r2SCAN+rVV10 with independent particles and HSE06's gap, where absorption reaches 1 per μm predicts that KZnP (P6_3/mmc) (gap: HSE06, wavelength: 589, thickness: 500) has a photon energy at which absorption reaches 1 per μm of 1.81 eV.